| Compound | Symmetry | Case | experiment | Theory | Remark | Result |
|---|---|---|---|---|---|---|
| NaBaHfBiO₆ | F-43m | - | - | DFT-r2SCAN | doubtful | hole effective mass (harmonic mean over directions) 1.436 m_e |
| MgBi₂TiO₆ | R-3 | -1.5% biaxial strain in the (0001) plane | - | B3LYP | - | calculated Eg 4.10 eV |
| B2 silver monochloride | - | - | AgCl (Fm-3m): smallest direct gap = 5.15 eV | DFT-r2SCAN | - | calculated minimum direct band gap 2.979 eV |
| MgCNi3 | Pm-3m | - | - | DFT (LDA) | - | atomic volume 10.4 Å³ per atom |
| TaSbO₅ | P1 | P1 order with 67% unlike pairs | - | WC | doubtful | hole effective mass (harmonic mean over directions) 2.259 m_e |
| LiScTe₄ | P2₁/c | +0.75% shear strain between [010] and [001] | - | DFT-PBEsol | - | ⟨dNN⟩ 2.818 Å; distance from lithium to the closest atom in its first coordination shell 2.870 Å; distance from lithium to the furthest atom in its first coordination sphere 2.947 Å |
| Hf₃ZrMo₈ | R3m | -0.8% biaxial strain in the (0001) plane | - | DFT-PBEsol | - | a 5.265 Å; c-axis length 26.21 Å; D_calc 11.04 g cm⁻³; ⟨dNN⟩ 2.788 Å; distance from hafnium to the closest atom in its first coordination shell 3.087 Å; distance from hafnium to the furthest atom in its first coordination sphere 3.281 Å |
| PtNi₃ | Pm-3m | on the lattice of MnNi3 | - | DFT-PBEsol | without LO-TO splitting | highest optical phonon frequency at Γ 319 1/cm |